First-principles data

Formula & Space group & Case & Theory & Theoretical VBM–CBM gap [eV] \\
\hline
Hf1 N2 Sc1(11-20) surface & R-3m & 6.3 Å slab & HSE06 & 0.00 \\
Bi2 F8 Fe1(100) surface & C2/m & 9.3 Å slab & PBEsol+DMFT & 1.64 \\
Cu2 S3 Zr1 & P21/m & - & HISS & 1.80 \\
VNi3 & - & (10-10) film, about 8 Å thick & PBEsol & 0.00 \\
Al1 Mo2 O8 Tl1 & P-3m1 & - & LDA & 3.86 \\
Ni1 Ru1 Y2(110) surface & P4/mmm & 4.7 Å slab & PBEsol & 0.00 \\
Fe2 Pd1 Ti3(110) surface & P4/mmm & 6.1 Å slab & r2SCAN+rVV10 & 0.00 \\
Se1 Te2 & P63mc & 2D sheet, thickness 1 layer & TASK & 1.26 \\